{"formula": "α-AlF3(01-12) + 1 AlF3", "case": "reaction Al* + 3 F* + 2 HI(g) → AlFI2(g) + 2 HF(g) at the added Al atom (originally bonded to 5 F), 1.92 nm^2 surface supercell", "xc": "HSE06-D3(BJ)//r2SCAN+rVV10", "remark": "r2SCAN+rVV10 missed its lab check on which materials etch", "overall reaction energy per removed atom [eV]": 3.60}